Q: What does vdW-DF-C09 give for AuCoNa₂O₄ (Pm) (at 4 gigapascals)?
A: The maximum site-projected spin moment is 1.487 μ_B.

Task: estimate the v2-sregTM result for CoCuO₆Y₂ (R-3).
Answer: maximum site-projected spin moment 0.787 μ_B

Q: What does HSE06 give for LaO₆OsRa₂ (Fm-3m) ((001) plane strained biaxially by +3%, remaining dimensions unchanged)?
A: The maximum site-projected spin moment is 2.248 μ_B.

Q: What does optB86b-vdW give for CoRh₄Si₂ (R-3m) (all spins aligned parallel)?
A: The maximum site-projected spin moment is 1.608 μ_B.

Q: What does HSE06 give for Ni2SbAsO8 (Imm2)?
A: The maximum site-projected spin moment is 1.086 μ_B.

Task: estimate the PBEsol result for Cu2MnSiS3Se (Cm) (at 5 GPa).
Answer: maximum site-projected spin moment 4.040 μ_B

Q: What does WC give for Ca₂MnO₃ (Immm)?
A: The maximum site-projected spin moment is 4.357 μ_B.

Q: What does r²SCAN give for MgV5O12 (C2) (+2% uniaxial strain along [100])?
A: The maximum site-projected spin moment is 1.747 μ_B, the energy difference ΔE with respect to the unstrained lattice is 1.359 meV per atom and the uniaxial stress σ (positive in tension) is 1.627 GPa.

Q: What does LDA give for CdMnS2 (Cm) (+1% biaxial strain in the (100) plane, other dimensions held)?
A: The maximum site-projected spin moment is 4.296 μ_B.

Task: estimate the GAM result for matlockite-type ClGdO.
Answer: maximum site-projected spin moment 6.741 μ_B

Q: What does HSE06 give for ordered NbReSe₂.₅Te₁.₅ (P3m1) (remark: doubtful)?
A: The maximum site-projected spin moment is 0.910 μ_B.

Q: What does HSE06 give for Na2OsCl6 (R-3) (-1% biaxial strain in the (0001) plane)?
A: The maximum site-projected spin moment is 1.621 μ_B.

Q: What does PBEsol give for TiFeSi (P63/mmc) (on the lattice of TiFeGe) (remark: doubtful)?
A: The maximum site-projected spin moment is 0.000 μ_B.

Q: What does r2SCAN+SOC give for O₆RhRuSr₂ (R-3)?
A: The maximum site-projected spin moment is 1.836 μ_B and the largest single-atom μ_orb (magnitude) is 0.020 μ_B.

Task: estimate the mTASK result for CoOF (P41212) (spins up-down-up-down).
Answer: maximum site-projected spin moment 2.960 μ_B

Task: estimate the PBEsol result for Cr₂Cu₂S₆Sb (C2/m) (all spins aligned parallel).
Answer: maximum site-projected spin moment 2.383 μ_B

Q: What does r²SCAN give for O₈TiV₃ (Pm) (+2.4% [100]/[010] shear strain)?
A: The maximum site-projected spin moment is 1.082 μ_B, the energy difference ΔE with respect to the unstrained lattice is 0.684 meV per atom and the shear stress is 0.525 GPa.

Task: estimate the HSE12 result for Fe₆Ge₆U (P6/mmm).
Answer: maximum site-projected spin moment 2.856 μ_B

Task: estimate the PBEsol result for BaMoO₆P (P-31c) (lattice fixed to that of BaMoAsO₆).
Answer: maximum site-projected spin moment 0.784 μ_B

Q: What does vdW-DF-C09 give for C12H20CoN2O12 (C2/m) (at 1 GPa)?
A: The maximum site-projected spin moment is 2.648 μ_B.

Q: What does HSE06 give for MnO (Cm)?
A: The maximum site-projected spin moment is 4.451 μ_B.
In the lab, MnO (Fm-3m) shows an ordered moment of 5 μB (for Mn, neutron diffraction).

Task: estimate the PBEsol result for BaCaInO₆Ru (F-43m) (lattice fixed to that of BaCaRuAlO₆).
Answer: maximum site-projected spin moment 1.538 μ_B

Task: estimate the r2SCAN-L result for MnS₃Sn (P2₁/m) (ferromagnetic (010) sheets with alternating magnetization).
Answer: maximum site-projected spin moment 3.857 μ_B

Task: estimate the HISS result for Ti2NbMoSe8 (Cm) (+1.5% biaxial strain in the (100) plane).
Answer: maximum site-projected spin moment 0.538 μ_B